A sheet of Pb4I7Br was studied in DFT-LDA (remark: doubtful: the cell and its end members may not have kept one structure), where its mixing energy relative to isostructural PbI₂ and PbBr₂ sheets equals 0.722 meV per atom.
Within rev-vdW-DF2, a 2D sheet of InS (P6₃/mmc) (layer count 1) is found to have a cleavage energy E_cl of 0.3 J/m^2.